* ferroelectric orthorhombic HfO2, (Mg_Hf–Va_O) defect complex, charge -1, spin 1/2, on the O site with 3 Hf at a mean 2.10 Å, about C1 symmetry, nucleus: Hf with 7 O at 2.04 to 2.27 Å, 3.52 Å from the atom with the most spin: PBEsol on HSE06 geometries (remark: the electron may be partly the host's own) spin-up minus spin-down electron count in the atom's Voronoi cell 0.009 electrons
* bare α-Al2O3(0001), Se atom (bonded to 2 H, and to Al of the surface) of intact adsorbed H2Se, coverage 0.73 per nm²: PBEsol ΔSCF on r2SCAN+rVV10 geometries (remark: not checked against measurements; at best metastable, as a reacted form is lower) ΔBE(Se 3d5/2) vs. gas-phase H2Se (reference Se bonded to 2 H) -0.49 eV
* aqueous cleavage of the Si-O bond of Si(OH)3-OSO2OH (a cluster model of SiO2 in sulfuric acid) by H3PO4 with H3O⁺, microsolvated by 3 additional H2O, c(preassociated etchant) = 1 mol/L, associative path: ωB97M-V/SMD//B3LYP-D4 (remark: this method missed its lab check) gas-phase ΔEel part of the activation Gibbs energy at 25 °C 13.9 kJ/mol, continuum solvation component of the Gibbs free energy barrier at 25 °C 26.0 kJ/mol, zero-point energy contribution to the Gibbs free energy of activation at 25 °C -1.5 kJ/mol, thermal enthalpy term in the activation free energy at 25 °C -2.5 kJ/mol, entropic contribution (−TΔS‡) to the Gibbs free energy of activation at 25 °C 5.4 kJ/mol
* A-La2O3, (Hf_La–Sr_La) defect complex, lowest formation energy configuration for each q: DD-r2SCAN (remark: depends on the cell's size; not checked against measurements) linear pressure coefficient of ε(-1/-2) − E_VBM 22 meV/GPa, linear pressure coefficient of E_CBM − ε(-1/-2) -19 meV/GPa